{"formula": "Mn4Fe2PtNi3(110)", "sg": "P4mm", "case": "4.0 Å slab", "xc": "HISS", "density of states N(E) averaged over approximately E_F ± 0.2 eV [states/eV per atom]": 0.206, "degree of spin polarisation around E_F [%]": 18.88, "max. atomic spin moment m_s [μ_B]": 4.326}